Simulation summary

Compound & Space group & System & Theory & Remark & Result \\
\hline
MgZn3Se4 & P-43m & tantalum interstitial, ordered phase of the alloy, optimal growth conditions for incorporation, Ta chemical potential -0.06 eV relative to its elemental reference & r2SCAN with HSE06 band edges & a lower state may be missing; not checked against measurements & defect formation energy at the valence band maximum (q = +2) 0.87 eV; defect formation energy at the valence band maximum (q = +1) 2.83 eV; defect formation energy at the valence band maximum (q = 0) 5.36 eV; defect formation energy at the valence band maximum (q = -1) 7.80 eV; formation energy with the Fermi level at midgap 3.51 eV \\
GaAl7N8 & Cm & Pb on Al's site, an ordered alloy, on the 2a site with 4 N neighbours at a mean 1.90 Å, in the growth that favours it most, with chemical potentials relative to the elements of 0 eV for Pb and -2.23 eV for Al & r2SCAN with HSE06 band edges & not checked against measurements & defect formation energy at the valence band maximum (q = +1) 1.57 eV; defect formation energy at the valence band maximum (q = 0) 4.89 eV; defect formation energy at the valence band maximum (q = -1) 8.53 eV; defect formation energy at the valence band maximum (q = -2) 14.36 eV; formation energy with the Fermi level at midgap 4.18 eV \\
GeSi3 & P-4m2 & magnesium substituting for silicon, ordered alloy, Wyckoff 2g, site coordination 2 Si + 2 Ge, d_avg = 2.38 Å, optimal growth for incorporation on this site, Δμ(Mg) = -0.53 eV and Δμ(Si) = 0 eV vs. the pure elements & r2SCAN with HSE06 band edges & not checked against measurements & defect formation energy at the valence band maximum (q = -1) 3.25 eV; defect formation energy at the valence band maximum (q = -2) 3.98 eV; formation energy with the Fermi level at midgap 2.79 eV \\
1T-hafnium disulphide & - & gadolinium substituting for hafnium, optimal growth conditions for doping, Gd at -5.91 eV and Hf at -5.1 eV on a chemical-potential scale where the pure elements are 0 & r2SCAN+rVV10 with HSE06 band edges & the guest's 4f shell is frozen; not checked against measurements & defect formation energy at the valence band maximum (q = +1) 2.33 eV; defect formation energy at the valence band maximum (q = -1) 1.85 eV; formation energy with the Fermi level at midgap 0.92 eV \\
baddeleyite-type hafnium dioxide & - & phosphorus substituting for oxygen, Wyckoff position 4e, coordinated by 3 Hf and 1 O at 2.19 Å on average, chemical potentials chosen to minimize the formation energy, μ_P = -0.16 eV and μ_O = -4.35 eV referenced to the elements & r2SCAN with HSE06 band edges & an unsure finite-size correction; not checked against measurements & defect formation energy at the valence band maximum (q = +7) -12.87 eV; defect formation energy at the valence band maximum (q = +6) -10.13 eV \\
alpha-tellurium(IV) oxide & P41212 & iridium substituting for tellurium, using elemental reference phases for the atomic chemical potentials & HSE06 hybrid DFT & a hybrid suits this metal reservoir poorly; not checked against measurements & defect formation energy at the valence band maximum (q = -2) 7.48 eV; defect formation energy at the valence band maximum (q = -3) 10.20 eV \\
zinc blende boron monophosphide & - & titanium substituting for boron, optimal growth conditions for doping, Ti at -2.24 eV and B at -0.56 eV on a chemical-potential scale where the pure elements are 0 & r2SCAN with HSE06 band edges & not converged with the cell's size; not checked against measurements & defect formation energy at the valence band maximum (q = -2) 10.40 eV \\
HfZrO4 & Cmmm & W on Hf's site, in the growth that favours it most, with chemical potentials relative to the elements of 0 eV for W and -5.11 eV for Hf & r2SCAN with HSE06 band edges & the host itself is unstable; the chemical potentials are unsure; not checked against measurements & defect formation energy at the valence band maximum (q = -4) 20.39 eV \\